Relaxed structures from a DFT study of Ta substituting for Cu at the (211) twin boundary in θ-CuAl2

They can include metastable forms and reference structures, such as a clean host or a free molecule. Learned potentials proposed many of the starting structures, and made any amorphous part.

A periodic cell (96 Al, 47 Cu and 1 Ta atoms), relaxed in r2SCAN with the first 24 atoms held:
144
Lattice="6.8402 -4.8015 0 1.689 9.603 0 0 0 28.1067" pbc="T T T"
Cu 1.464 2.077 0.713
Cu 2.308 6.878 0.713
Al 4.456 -0.753 1.02
Al 5.3 4.048 1.02
Al 5.98 -3.622 1.318
Al 6.825 1.18 1.318
Al 1.536 -0.371 1.495
Al 2.381 4.43 1.495
Al 3.8 1.877 1.702
Al 4.644 6.678 1.702
Cu 6.787 -1.255 1.821
Cu 7.631 3.546 1.821
Cu 1.587 2.341 26.371
Cu 2.431 7.142 26.371
Al 5.429 0.671 26.752
Al 6.273 5.473 26.752
Al 0.71 0.084 27.033
Al 1.554 4.885 27.033
Al 2.979 -1.721 27.088
Al 3.823 3.08 27.088
Al 6.177 -1.979 27.387
Al 7.022 2.823 27.387
Cu 3.087 0.707 27.653
Cu 3.932 5.509 27.653
Cu 5.324 0.299 3.055
Cu 6.17 5.101 3.055
Al 1.456 2.063 3.265
Al 2.301 6.862 3.262
Al 5.312 -2.185 3.705
Al 3.006 -0.561 3.671
Al 6.154 2.618 3.708
Al 3.85 4.241 3.674
Al 7.632 -0.08 4.003
Al 8.479 4.724 3.997
Cu 3.805 1.769 4.236
Cu 4.648 6.572 4.231
Cu 2.296 3.236 5.396
Cu 3.139 8.037 5.39
Al 5.298 0.241 5.612
Al 6.148 5.049 5.606
Al 6.801 -2.407 5.926
Al 7.644 2.396 5.926
Al 2.31 0.769 6.055
Al 3.154 5.574 6.052
Al 3.803 -1.875 6.338
Al 4.66 2.927 6.334
Cu 8.49 4.722 6.547
Cu 7.64 -0.08 6.557
Cu 5.302 -3.402 7.717
Cu 6.153 1.393 7.74
Al 2.308 3.185 7.94
Al 3.157 8.007 7.947
Al 3.804 0.545 8.286
Al 6.988 3.735 8.35
Al 4.651 5.354 8.269
Al 6.136 -1.087 8.357
Al 1.681 5.873 8.647
Al 0.814 1.051 8.666
Cu 3.799 -1.916 8.892
Cu 4.651 2.88 8.874
Cu 2.317 -0.455 10.113
Cu 3.165 4.33 10.063
Al 5.307 -3.44 10.262
Al 6.15 1.378 10.276
Al 0.843 3.491 10.547
Al 1.688 8.319 10.573
Al 3.19 1.871 10.728
Al 4.039 6.658 10.701
Al 4.62 -0.722 11.016
Al 5.498 4.073 10.999
Cu 0.81 1.008 11.209
Cu 1.655 5.821 11.159
Cu 6.146 -2.225 12.289
Cu 7.024 2.597 12.3
Al 3.206 4.319 12.616
Al 2.259 -0.475 12.885
Al 7.076 0.063 12.985
Al 4.793 1.805 12.957
Al 5.56 6.601 12.972
Al 1.675 2.226 13.148
Al 8.005 4.847 13.159
Al 2.461 6.869 13.182
Cu 4.65 -0.639 13.539
Cu 5.527 4.164 13.587
Cu 6.139 -2.07 14.711
Cu 7.085 2.58 14.721
Al 3.518 0.82 15.136
Al 4.042 5.566 15.061
Al 1.72 3.56 15.387
Ta 0.945 1.026 15.486
Al 2.583 8.055 15.494
Al 6.147 0.301 15.56
Al 6.905 5.059 15.584
Al 3.893 -1.913 15.754
Al 4.865 3.026 15.798
Cu 1.661 5.9 15.969
Cu 2.423 -0.398 17.119
Cu 3.225 4.459 17.143
Al 6.298 -2.2 17.277
Al 7.095 2.659 17.394
Al 2.327 2.106 17.683
Al 4.728 0.494 17.793
Al 5.516 5.299 17.793
Al 3.253 6.875 17.89
Al 0.078 0.017 18.001
Al 0.872 4.768 18.131
Cu 3.941 -1.823 18.306
Cu 4.695 2.953 18.322
Cu 5.414 -3.278 19.474
Cu 6.246 1.531 19.504
Al 2.415 -0.291 19.677
Al 3.251 4.534 19.692
Al 0.927 2.394 19.987
Al 1.73 7.204 20.033
Al 5.413 -0.819 20.148
Al 6.247 3.995 20.119
Al 3.887 1.838 20.434
Al 4.761 6.646 20.444
Cu 0.076 0.074 20.611
Cu 0.901 4.869 20.665
Cu 2.411 3.407 21.801
Cu 3.253 8.208 21.8
Al 5.42 -3.181 22.023
Al 6.258 1.639 22.047
Al 3.904 -0.52 22.362
Al 1.572 1.085 22.41
Al 4.758 4.276 22.359
Al 2.418 5.887 22.434
Al 6.891 -1.038 22.775
Al 7.747 3.77 22.764
Cu 3.909 1.949 22.98
Cu 4.76 6.752 22.976
Cu 5.396 0.515 24.177
Cu 6.245 5.316 24.17
Al 2.417 3.484 24.328
Al 3.258 8.291 24.325
Al 6.897 -3.403 24.606
Al 7.735 1.401 24.617
Al 4.525 -1.809 24.821
Al 5.373 2.99 24.822
Al 3.068 0.79 25.101
Al 3.91 5.594 25.094
Cu 6.905 -0.921 25.314
Cu 7.751 3.886 25.318

A periodic cell (96 Al, 47 Cu and 1 Ta atoms), relaxed in r2SCAN with the first 24 atoms held:
144
Lattice="6.8402 -4.8015 0 1.689 9.603 0 0 0 28.1067" pbc="T T T"
Cu 1.464 2.077 0.713
Cu 2.308 6.878 0.713
Al 4.456 -0.753 1.02
Al 5.3 4.048 1.02
Al 5.98 -3.622 1.318
Al 6.825 1.18 1.318
Al 1.536 -0.371 1.495
Al 2.381 4.43 1.495
Al 3.8 1.877 1.702
Al 4.644 6.678 1.702
Cu 6.787 -1.255 1.821
Cu 7.631 3.546 1.821
Cu 1.587 2.341 26.371
Cu 2.431 7.142 26.371
Al 5.429 0.671 26.752
Al 6.273 5.473 26.752
Al 0.71 0.084 27.033
Al 1.554 4.885 27.033
Al 2.979 -1.721 27.088
Al 3.823 3.08 27.088
Al 6.177 -1.979 27.387
Al 7.022 2.823 27.387
Cu 3.087 0.707 27.653
Cu 3.932 5.509 27.653
Cu 5.329 0.291 3.045
Cu 6.169 5.097 3.05
Al 1.456 2.049 3.252
Al 2.303 6.855 3.258
Al 5.307 -2.193 3.697
Al 3.008 -0.579 3.659
Al 6.151 2.613 3.694
Al 3.853 4.227 3.66
Al 7.641 -0.09 3.986
Al 8.481 4.713 3.993
Cu 3.807 1.748 4.216
Cu 4.65 6.555 4.239
Cu 2.299 3.211 5.366
Cu 3.147 8.02 5.392
Al 5.3 0.217 5.591
Al 6.152 5.027 5.602
Al 6.805 -2.433 5.904
Al 7.65 2.372 5.894
Al 2.317 0.751 6.031
Al 3.151 5.544 6.039
Al 3.814 -1.894 6.338
Al 4.655 2.895 6.301
Cu 7.644 -0.117 6.516
Cu 8.496 4.707 6.529
Cu 5.316 -3.429 7.723
Cu 6.16 1.367 7.682
Al 2.289 3.135 7.908
Al 3.161 7.975 7.935
Al 6.155 -1.104 8.342
Al 3.815 0.516 8.251
Al 6.976 3.69 8.28
Al 4.656 5.312 8.252
Al 1.674 5.816 8.609
Al 0.808 1.02 8.678
Cu 4.635 2.839 8.826
Cu 3.809 -1.955 8.878
Cu 3.13 4.27 10.022
Cu 2.347 -0.471 10.069
Al 6.127 1.287 10.164
Al 5.314 -3.457 10.27
Al 1.7 8.258 10.423
Al 0.8 3.426 10.563
Al 3.213 1.831 10.736
Al 3.991 6.626 10.656
Al 5.435 4.054 10.934
Al 4.665 -0.787 11.026
Cu 0.815 0.955 11.248
Cu 1.64 5.724 11.162
Cu 6.969 2.534 12.07
Cu 6.112 -2.31 12.348
Al 2.378 -0.539 12.623
Al 3.111 4.143 12.599
Al 7.811 4.768 12.937
Al 4.742 1.71 13.036
Al 5.474 6.555 12.953
Al 7.084 -0.02 13.078
Al 2.546 6.867 13.125
Al 1.515 2 13.364
Cu 5.407 4.125 13.536
Cu 4.643 -0.742 13.616
Ta 7.112 2.507 14.569
Cu 6.242 -2.185 14.803
Al 3.197 0.689 15.091
Al 4.074 5.518 15.084
Al 2.625 8.338 15.393
Al 1.755 3.531 15.476
Al 6.109 0.222 15.638
Al 7.053 5.06 15.591
Al 3.916 -1.939 15.79
Al 4.743 2.826 15.81
Cu 0.918 1.197 15.972
Cu 1.787 5.953 16.044
Cu 2.369 -0.364 17.167
Cu 3.282 4.455 17.163
Al 7.075 2.714 17.329
Al 6.257 -2.096 17.364
Al 4.678 0.53 17.818
Al 2.407 2.131 17.823
Al 5.585 5.34 17.782
Al 3.28 6.928 17.853
Al 0.062 0.031 18.136
Al 0.929 4.811 18.154
Cu 3.918 -1.797 18.342
Cu 4.736 3.008 18.368
Cu 5.42 -3.232 19.524
Cu 6.265 1.56 19.494
Al 2.421 -0.242 19.708
Al 3.268 4.544 19.734
Al 0.913 2.432 20.027
Al 1.748 7.224 20.018
Al 5.401 -0.767 20.169
Al 6.263 4.022 20.151
Al 4.747 6.677 20.442
Al 3.908 1.873 20.465
Cu 0.077 0.1 20.664
Cu 0.917 4.899 20.673
Cu 2.407 3.427 21.836
Cu 3.253 8.23 21.82
Al 6.259 1.655 22.045
Al 5.424 -3.145 22.057
Al 3.911 -0.506 22.384
Al 1.583 1.102 22.443
Al 4.753 4.293 22.383
Al 2.421 5.909 22.446
Al 6.899 -1.01 22.787
Al 7.746 3.789 22.783
Cu 3.918 1.965 22.993
Cu 4.761 6.768 22.978
Cu 5.402 0.529 24.191
Cu 6.242 5.329 24.184
Al 2.42 3.501 24.347
Al 3.264 8.297 24.343
Al 6.891 -3.394 24.62
Al 7.736 1.41 24.622
Al 4.532 -1.8 24.832
Al 5.377 3.001 24.839
Al 3.071 0.798 25.102
Al 3.915 5.605 25.099
Cu 6.91 -0.912 25.319
Cu 7.753 3.891 25.319

A periodic cell (96 Al, 47 Cu and 1 Ta atoms), relaxed in r2SCAN with the first 24 atoms held:
144
Lattice="6.8402 -4.8015 0 1.689 9.603 0 0 0 28.1067" pbc="T T T"
Cu 1.464 2.077 0.713
Cu 2.308 6.878 0.713
Al 4.456 -0.753 1.02
Al 5.3 4.048 1.02
Al 5.98 -3.622 1.318
Al 6.825 1.18 1.318
Al 1.536 -0.371 1.495
Al 2.381 4.43 1.495
Al 3.8 1.877 1.702
Al 4.644 6.678 1.702
Cu 6.787 -1.255 1.821
Cu 7.631 3.546 1.821
Cu 1.587 2.341 26.371
Cu 2.431 7.142 26.371
Al 5.429 0.671 26.752
Al 6.273 5.473 26.752
Al 0.71 0.084 27.033
Al 1.554 4.885 27.033
Al 2.979 -1.721 27.088
Al 3.823 3.08 27.088
Al 6.177 -1.979 27.387
Al 7.022 2.823 27.387
Cu 3.087 0.707 27.653
Cu 3.932 5.509 27.653
Cu 5.319 0.26 3.057
Cu 6.168 5.065 3.059
Al 1.437 2.006 3.247
Al 2.296 6.819 3.255
Al 5.306 -2.229 3.705
Al 2.99 -0.645 3.673
Al 6.144 2.577 3.696
Al 3.846 4.166 3.664
Al 7.635 -0.135 3.986
Al 8.478 4.66 4.023
Cu 3.789 1.678 4.232
Cu 4.647 6.492 4.251
Cu 2.28 3.125 5.363
Cu 3.132 7.926 5.408
Al 5.274 0.1 5.586
Al 6.136 4.939 5.616
Al 6.787 -2.56 5.928
Al 7.635 2.257 5.903
Al 3.138 5.452 6.046
Al 2.291 0.649 6.052
Al 4.649 2.811 6.3
Al 3.804 -2.027 6.393
Cu 7.618 -0.228 6.507
Cu 8.47 4.576 6.568
Cu 6.135 1.219 7.674
Cu 5.302 -3.583 7.774
Al 2.237 3.006 7.883
Al 3.168 7.839 7.954
Al 6.136 -1.246 8.34
Al 3.792 0.305 8.256
Al 6.972 3.528 8.333
Al 4.619 5.175 8.276
Al 1.648 5.702 8.616
Al 0.807 0.873 8.695
Cu 4.563 2.641 8.774
Cu 3.81 -2.177 8.979
Cu 3.068 4.137 9.972
Cu 2.371 -0.667 10.122
Al 6.189 1.097 10.197
Al 6.957 5.851 10.412
Al 1.787 8.051 10.463
Al 0.767 3.286 10.574
Al 3.201 1.679 10.696
Al 5.43 3.641 10.731
Al 4.711 -0.935 11.011
Al 4.182 6.304 10.954
Cu 0.836 0.881 11.192
Cu 1.668 5.631 11.21
Cu 7.081 2.455 12.24
Cu 5.987 -2.542 12.446
Al 2.374 -0.351 12.649
Al 3.056 4.032 12.579
Al 7.04 -0.117 12.957
Al 4.828 2.035 13.072
Al 8.252 4.562 13.05
Ta 5.61 4.671 13.105
Al 2.49 6.76 13.312
Al 3.709 -2.4 13.376
Al 1.418 2.075 13.385
Cu 4.67 -0.285 13.669
Cu 7.122 2.968 14.684
Cu 6.27 -1.775 14.802
Al 3.289 1.133 15.18
Al 4.203 5.844 15.204
Al 1.767 3.812 15.394
Al 7.042 5.472 15.395
Al 2.666 8.573 15.419
Al 6.236 0.658 15.542
Al 4.829 3.305 15.612
Cu 1.81 6.267 15.845
Al 3.986 -1.491 15.901
Cu 0.908 1.45 15.9
Cu 3.256 4.721 17.139
Cu 2.404 -0.045 17.172
Al 7.12 2.943 17.271
Al 6.301 -1.839 17.366
Al 4.745 0.766 17.742
Al 5.622 5.58 17.696
Al 2.413 2.413 17.79
Al 3.275 7.197 17.792
Al 0.07 0.271 18.053
Al 0.957 5.105 18.061
Cu 4.793 3.241 18.253
Cu 3.921 -1.545 18.366
Cu 5.437 -3.045 19.466
Cu 6.287 1.774 19.455
Al 2.423 -0.027 19.718
Al 3.278 4.744 19.68
Al 0.928 2.585 20.015
Al 1.775 7.391 20.003
Al 5.43 -0.568 20.136
Al 6.259 4.229 20.101
Al 3.947 2.087 20.408
Al 4.768 6.855 20.422
Cu 0.075 0.251 20.629
Cu 0.929 5.063 20.622
Cu 2.429 3.575 21.8
Cu 3.268 8.373 21.81
Al 5.425 -3.033 22.032
Al 6.268 1.771 22.029
Al 3.925 -0.405 22.362
Al 1.593 1.244 22.41
Al 4.775 4.396 22.352
Al 2.439 6.041 22.411
Al 6.917 -0.904 22.748
Al 7.76 3.896 22.754
Cu 3.93 2.066 22.97
Cu 4.773 6.863 22.968
Cu 5.413 0.597 24.171
Cu 6.259 5.398 24.174
Al 2.413 3.551 24.34
Al 3.262 8.351 24.345
Al 6.906 -3.36 24.606
Al 7.747 1.442 24.607
Al 4.537 -1.737 24.822
Al 5.383 3.067 24.82
Al 3.086 0.853 25.081
Al 3.93 5.651 25.082
Cu 6.908 -0.881 25.314
Cu 7.755 3.92 25.314

A periodic cell (96 Al, 47 Cu and 1 Ta atoms), relaxed in r2SCAN with the first 24 atoms held:
144
Lattice="6.8402 -4.8015 0 1.689 9.603 0 0 0 28.1067" pbc="T T T"
Cu 1.464 2.077 0.713
Cu 2.308 6.878 0.713
Al 4.456 -0.753 1.02
Al 5.3 4.048 1.02
Al 5.98 -3.622 1.318
Al 6.825 1.18 1.318
Al 1.536 -0.371 1.495
Al 2.381 4.43 1.495
Al 3.8 1.877 1.702
Al 4.644 6.678 1.702
Cu 6.787 -1.255 1.821
Cu 7.631 3.546 1.821
Cu 1.587 2.341 26.371
Cu 2.431 7.142 26.371
Al 5.429 0.671 26.752
Al 6.273 5.473 26.752
Al 0.71 0.084 27.033
Al 1.554 4.885 27.033
Al 2.979 -1.721 27.088
Al 3.823 3.08 27.088
Al 6.177 -1.979 27.387
Al 7.022 2.823 27.387
Cu 3.087 0.707 27.653
Cu 3.932 5.509 27.653
Cu 5.333 0.281 3.045
Cu 6.178 5.095 3.052
Al 1.454 2.034 3.241
Al 2.309 6.851 3.259
Al 5.315 -2.201 3.706
Al 3.011 -0.601 3.658
Al 6.152 2.607 3.681
Al 3.861 4.21 3.656
Al 7.655 -0.109 3.974
Al 8.492 4.69 4.005
Cu 3.807 1.723 4.208
Cu 4.658 6.538 4.236
Cu 2.304 3.169 5.35
Cu 3.17 8 5.399
Al 5.305 0.169 5.566
Al 6.172 5.016 5.602
Al 6.82 -2.48 5.91
Al 7.68 2.342 5.862
Al 2.333 0.717 6.049
Al 3.175 5.516 6.034
Al 4.667 2.888 6.257
Al 3.825 -1.933 6.363
Cu 0.834 4.637 6.496
Cu 1.674 9.456 6.561
Cu 6.174 1.339 7.572
Cu 5.338 -3.468 7.729
Al 2.286 3.05 7.894
Al 3.193 7.92 7.966
Al 6.187 -1.155 8.33
Al 3.829 0.44 8.272
Al 7.013 3.642 8.303
Al 4.684 5.264 8.268
Al 1.761 5.744 8.576
Al 0.829 0.906 8.733
Cu 4.626 2.798 8.751
Cu 3.838 -2.024 8.929
Al 6.226 1.239 9.927
Cu 3.147 4.198 10.044
Cu 2.387 -0.595 10.148
Al 5.318 -3.587 10.257
Al 0.882 3.177 10.507
Al 1.55 8.025 10.591
Al 4.025 6.517 10.743
Al 3.435 1.731 10.765
Al 5.507 3.91 10.912
Al 4.829 -0.802 11.06
Cu 1.559 5.598 11.178
Cu 0.839 0.728 11.309
Cu 6.126 -2.543 12.332
Ta 6.286 1.835 12.45
Al 3.208 4.427 12.564
Al 2.283 -0.85 12.719
Al 7.611 4.466 12.84
Al 7.308 -0.55 13.103
Al 5.584 6.554 13.103
Al 3.874 2.029 13.387
Al 2.089 6.747 13.359
Cu 4.679 -0.528 13.555
Al 1.278 1.648 13.591
Cu 5.32 4.107 13.686
Cu 6.155 -2.063 14.835
Cu 7.092 2.876 14.821
Al 3.991 5.637 15.091
Al 6.141 0.575 15.295
Al 3.185 0.699 15.325
Al 2.594 8.469 15.358
Al 1.566 3.622 15.597
Al 6.997 5.23 15.562
Al 3.86 -1.87 15.787
Al 4.707 2.992 15.859
Cu 1.717 6.11 15.946
Cu 0.837 1.267 16.065
Cu 3.19 4.556 17.174
Cu 2.315 -0.304 17.256
Al 6.21 -2.009 17.407
Al 7.052 2.789 17.375
Al 4.76 0.597 17.678
Al 5.529 5.399 17.766
Al 3.201 7.01 17.827
Al 2.381 2.204 17.864
Al 0.872 4.937 18.111
Al 6.842 -4.71 18.156
Cu 3.891 -1.723 18.342
Cu 4.702 3.075 18.362
Cu 5.375 -3.183 19.529
Cu 6.22 1.608 19.495
Al 3.21 4.608 19.719
Al 2.383 -0.2 19.753
Al 0.875 2.462 20.055
Al 6.217 4.08 20.149
Al 1.711 7.268 20.051
Al 5.371 -0.715 20.159
Al 4.715 6.72 20.45
Al 3.874 1.926 20.457
Cu 0.03 0.137 20.685
Cu 0.878 4.94 20.668
Cu 2.381 3.467 21.837
Cu 3.23 8.259 21.831
Al 6.236 1.686 22.05
Al 5.389 -3.114 22.063
Al 3.884 -0.483 22.395
Al 1.564 1.136 22.443
Al 4.729 4.319 22.382
Al 2.397 5.94 22.446
Al 6.881 -0.984 22.787
Al 7.722 3.807 22.787
Cu 3.9 1.992 22.989
Cu 4.739 6.787 22.992
Cu 5.391 0.545 24.188
Cu 6.231 5.345 24.187
Al 2.406 3.513 24.349
Al 3.248 8.313 24.345
Al 6.881 -3.383 24.625
Al 7.723 1.419 24.629
Al 4.522 -1.785 24.832
Al 5.367 3.016 24.835
Al 3.066 0.81 25.099
Al 3.906 5.61 25.101
Cu 6.899 -0.904 25.324
Cu 7.746 3.902 25.323

A periodic cell (96 Al, 47 Cu and 1 Ta atoms), relaxed in r2SCAN with the first 24 atoms held:
144
Lattice="6.8402 -4.8015 0 1.689 9.603 0 0 0 28.1067" pbc="T T T"
Cu 1.464 2.077 0.713
Cu 2.308 6.878 0.713
Al 4.456 -0.753 1.02
Al 5.3 4.048 1.02
Al 5.98 -3.622 1.318
Al 6.825 1.18 1.318
Al 1.536 -0.371 1.495
Al 2.381 4.43 1.495
Al 3.8 1.877 1.702
Al 4.644 6.678 1.702
Cu 6.787 -1.255 1.821
Cu 7.631 3.546 1.821
Cu 1.587 2.341 26.371
Cu 2.431 7.142 26.371
Al 5.429 0.671 26.752
Al 6.273 5.473 26.752
Al 0.71 0.084 27.033
Al 1.554 4.885 27.033
Al 2.979 -1.721 27.088
Al 3.823 3.08 27.088
Al 6.177 -1.979 27.387
Al 7.022 2.823 27.387
Cu 3.087 0.707 27.653
Cu 3.932 5.509 27.653
Cu 5.333 0.298 3.047
Cu 6.185 5.097 3.045
Al 1.465 2.063 3.256
Al 2.308 6.858 3.251
Al 5.319 -2.188 3.695
Al 3.021 -0.565 3.654
Al 6.168 2.612 3.699
Al 3.87 4.238 3.653
Al 7.646 -0.077 3.984
Al 8.498 4.717 3.985
Cu 3.822 1.766 4.221
Cu 4.661 6.563 4.204
Cu 2.322 3.241 5.358
Cu 3.159 8.026 5.357
Al 5.332 0.262 5.595
Al 6.158 5.024 5.572
Al 6.85 -2.412 5.883
Al 7.67 2.403 5.92
Al 2.325 0.765 6.014
Al 3.191 5.568 6.035
Al 3.826 -1.876 6.277
Al 4.668 2.925 6.321
Cu 0.84 4.74 6.519
Cu 1.675 9.49 6.529
Cu 5.326 -3.42 7.606
Cu 6.199 1.449 7.72
Al 2.326 3.204 7.899
Al 3.185 7.956 7.917
Al 6.158 -1.004 8.221
Al 3.835 0.551 8.213
Al 4.684 5.339 8.265
Al 7.1 3.769 8.526
Al 0.959 0.975 8.583
Al 1.687 5.898 8.668
Cu 3.827 -1.925 8.801
Cu 4.655 2.874 8.856
Al 5.699 -2.96 9.921
Cu 2.382 -0.49 10.049
Cu 3.084 4.357 10.022
Al 6.23 1.317 10.25
Al 0.796 3.551 10.55
Al 2.96 1.809 10.601
Al 4.21 6.567 10.799
Al 1.902 8.343 10.806
Al 4.682 -0.665 11.03
Al 4.934 3.452 11.196
Cu 1.688 5.834 11.285
Al 6.734 5.05 11.662
Cu 6.097 -2.361 12.254
Cu 6.976 2.625 12.344
Al 2.355 -0.564 12.531
Al 3.017 4.325 12.839
Al 6.934 0.012 12.947
Al 1.535 2.105 13.026
Al 4.688 1.737 13.223
Al 5.574 6.644 13.377
Al 2.381 6.938 13.411
Cu 4.61 -0.653 13.637
Ta 8.464 4.782 13.575
Cu 5.44 4.137 13.673
Cu 6.187 -2.204 14.733
Cu 6.975 2.597 14.82
Al 2.938 0.667 14.996
Al 4.005 5.544 15.206
Al 1.678 3.478 15.398
Al 6.134 0.254 15.571
Al 6.873 5.087 15.674
Al 2.39 8.268 15.734
Al 4.641 2.831 15.825
Al 3.893 -1.81 15.864
Cu 0.772 1.17 16.03
Cu 1.657 5.908 15.988
Cu 2.351 -0.341 17.215
Cu 3.154 4.414 17.195
Al 6.188 -2.124 17.404
Al 7.015 2.654 17.399
Al 4.675 0.51 17.762
Al 2.317 2.111 17.819
Al 5.473 5.313 17.833
Al 3.201 6.888 17.884
Al 6.834 -4.794 18.177
Al 0.849 4.784 18.153
Cu 3.859 -1.809 18.385
Cu 4.674 2.966 18.363
Cu 6.211 1.53 19.515
Cu 5.354 -3.27 19.554
Al 2.37 -0.27 19.746
Al 3.202 4.522 19.734
Al 0.86 2.397 20.055
Al 1.712 7.187 20.053
Al 5.369 -0.795 20.16
Al 6.2 3.996 20.161
Al 3.858 1.851 20.475
Al 4.699 6.644 20.485
Cu 0.024 0.067 20.685
Cu 0.867 4.871 20.691
Cu 2.372 3.399 21.841
Cu 3.217 8.205 21.842
Al 5.383 -3.165 22.074
Al 6.227 1.634 22.057
Al 3.875 -0.524 22.391
Al 4.72 4.277 22.399
Al 1.556 1.079 22.452
Al 2.4 5.878 22.454
Al 6.868 -1.039 22.795
Al 7.714 3.764 22.799
Cu 3.894 1.948 23.001
Cu 4.733 6.75 23.012
Cu 5.383 0.513 24.192
Cu 6.229 5.313 24.193
Al 2.404 3.488 24.346
Al 3.248 8.297 24.348
Al 6.88 -3.403 24.631
Al 7.718 1.403 24.63
Al 4.52 -1.811 24.837
Al 5.366 2.987 24.836
Al 3.058 0.787 25.11
Al 3.902 5.586 25.115
Cu 6.9 -0.916 25.323
Cu 7.744 3.882 25.327

A periodic cell (96 Al and 48 Cu atoms), relaxed in r2SCAN with the first 24 atoms held:
144
Lattice="6.8402 -4.8015 0 1.689 9.603 0 0 0 28.1067" pbc="T T T"
Cu 1.464 2.077 0.713
Cu 2.308 6.878 0.713
Al 4.456 -0.753 1.02
Al 5.3 4.048 1.02
Al 5.98 -3.622 1.318
Al 6.825 1.18 1.318
Al 1.536 -0.371 1.495
Al 2.381 4.43 1.495
Al 3.8 1.877 1.702
Al 4.644 6.678 1.702
Cu 6.787 -1.255 1.821
Cu 7.631 3.546 1.821
Cu 1.587 2.341 26.371
Cu 2.431 7.142 26.371
Al 5.429 0.671 26.752
Al 6.273 5.473 26.752
Al 0.71 0.084 27.033
Al 1.554 4.885 27.033
Al 2.979 -1.721 27.088
Al 3.823 3.08 27.088
Al 6.177 -1.979 27.387
Al 7.022 2.823 27.387
Cu 3.087 0.707 27.653
Cu 3.932 5.509 27.653
Cu 6.168 5.102 3.047
Cu 5.325 0.301 3.056
Al 1.457 2.068 3.263
Al 2.301 6.863 3.26
Al 5.312 -2.185 3.702
Al 3.006 -0.56 3.671
Al 6.15 2.619 3.7
Al 3.852 4.242 3.669
Al 7.634 -0.078 4.001
Al 8.479 4.728 3.992
Cu 3.801 1.77 4.238
Cu 4.652 6.572 4.231
Cu 2.298 3.242 5.397
Cu 3.137 8.034 5.383
Al 5.299 0.242 5.606
Al 6.146 5.048 5.596
Al 6.803 -2.405 5.922
Al 7.645 2.393 5.912
Al 3.158 5.574 6.05
Al 2.3 0.775 6.052
Al 3.806 -1.874 6.327
Al 4.649 2.936 6.333
Cu 8.488 4.727 6.53
Cu 7.65 -0.079 6.558
Cu 5.302 -3.407 7.712
Cu 6.137 1.397 7.703
Al 3.145 8.003 7.93
Al 2.284 3.185 7.96
Al 6.125 -1.076 8.328
Al 3.792 0.551 8.261
Al 6.972 3.718 8.3
Al 4.647 5.357 8.284
Al 0.786 1.037 8.71
Al 1.65 5.874 8.681
Cu 3.778 -1.91 8.865
Cu 4.634 2.888 8.876
Cu 2.264 -0.408 10.064
Cu 3.124 4.351 10.082
Al 5.271 -3.4 10.201
Al 6.144 1.367 10.233
Al 0.81 3.477 10.546
Al 1.684 8.257 10.456
Al 3.159 1.849 10.672
Al 4.009 6.707 10.729
Al 4.679 -0.721 10.94
Al 5.401 4.036 10.986
Cu 1.647 5.829 11.265
Cu 6.118 -2.259 12.231
Cu 6.928 2.541 12.273
Al 2.474 -0.486 12.48
Al 7.462 4.934 12.482
Al 3.126 4.35 12.677
Al 7.067 0.003 13.041
Al 4.697 1.739 13.039
Al 1.605 2.145 12.951
Al 5.453 6.644 13.065
Al 2.388 7.081 13.327
Cu 4.688 -0.694 13.609
Cu 5.401 4.111 13.593
Cu 0.745 0.12 13.96
Cu 6.293 -2.231 14.7
Cu 6.957 2.551 14.732
Al 3.121 0.704 15.028
Al 4.024 5.576 15.093
Al 1.761 3.453 15.337
Al 6.976 5.088 15.386
Al 6.114 0.217 15.577
Al 4.666 2.869 15.735
Al 3.931 -1.897 15.759
Al 2.357 8.216 15.791
Cu 1.655 5.885 15.873
Cu 0.856 1.18 16.101
Cu 3.201 4.443 17.116
Cu 2.389 -0.369 17.176
Al 7.012 2.644 17.309
Al 6.214 -2.127 17.353
Al 5.584 5.309 17.668
Al 4.681 0.511 17.759
Al 2.378 2.133 17.823
Al 3.26 6.851 17.876
Al 0.887 4.8 18.096
Al 1.709 9.583 18.152
Cu 3.896 -1.833 18.324
Cu 4.727 2.995 18.294
Cu 5.39 -3.276 19.497
Cu 6.24 1.536 19.474
Al 2.411 -0.276 19.711
Al 3.237 4.528 19.683
Al 0.889 2.402 20.031
Al 1.736 7.191 20.028
Al 5.391 -0.8 20.129
Al 6.219 4.008 20.113
Al 3.89 1.862 20.427
Al 4.737 6.641 20.449
Cu 0.893 4.876 20.65
Cu 0.056 0.069 20.653
Cu 2.403 3.409 21.807
Cu 3.244 8.205 21.815
Al 5.405 -3.169 22.04
Al 6.252 1.636 22.028
Al 3.903 -0.529 22.365
Al 1.573 1.082 22.432
Al 4.75 4.276 22.369
Al 2.416 5.881 22.43
Al 6.892 -1.034 22.77
Al 7.734 3.765 22.775
Cu 3.911 1.945 22.972
Cu 4.753 6.747 22.986
Cu 5.397 0.514 24.175
Cu 6.243 5.312 24.179
Al 2.418 3.487 24.328
Al 3.26 8.291 24.332
Al 6.892 -3.404 24.615
Al 7.733 1.4 24.615
Al 4.526 -1.811 24.827
Al 5.37 2.988 24.824
Al 3.069 0.789 25.1
Al 3.912 5.587 25.101
Cu 6.907 -0.919 25.313
Cu 7.751 3.882 25.318
